{"compound": "[Cr(H2O)6]^3+ + HPO4^2- = [Cr(HPO4)(H2O)5]^+ + H2O (aqueous)", "system": "ligand, in any protonation state: phosphate", "method": "ωB97M-V/SMD//B3LYP-D4 with 12 explicit outer waters", "remark": "this method missed its lab check; the method's mean absolute error on like measurements is 1.8 log units", "log10 of the binding constant at 25 °C": 9.6, "standard Gibbs energy of reaction at 25 °C [kJ/mol]": -54.9}
{"compound": "aqueous ligand substitution [CuF3(H2O)]⁻ + F⁻ → [CuF4]²⁻ + H2O", "method": "r²SCAN-D4/SMD//B3LYP-D4 with no outer waters", "remark": "the same calculation in ωB97M-V/SMD missed its lab check; the method's mean absolute error on like measurements is 8.8 log units", "log10 of the binding constant at 25 °C": 7.7}
{"compound": "aqueous complex formation ([Ni(H2O)6]^2+ + C7H3NO4^2- = [Ni(C7H3NO4)(H2O)3] + 3 H2O)", "system": "ligand, in any protonation state: dipicolinate", "method": "PBE0-D3(BJ)/SMD//B3LYP-D4 with 12 explicit outer waters", "remark": "the same calculation in ωB97M-V/SMD missed its lab check; the method's mean absolute error on like measurements is 2.2 log units; a structure keeps a stray imaginary mode", "log10 of the binding constant at 25 °C": 14.7}
{"compound": "complexation equilibrium [Mn(H2O)6]²⁺ + HPO4²⁻ ⇌ [Mn(HPO4)(H2O)5] + H2O in water", "system": "ligand, in any protonation state: phosphate", "method": "ωB97M-V/SMD//B3LYP-D4 with 12 explicit outer waters", "remark": "this method missed its lab check; the method's mean absolute error on like measurements is 1.8 log units", "log10 of the binding constant at 25 °C": 3.9, "standard Gibbs energy of reaction at 25 °C [kJ/mol]": -22.0}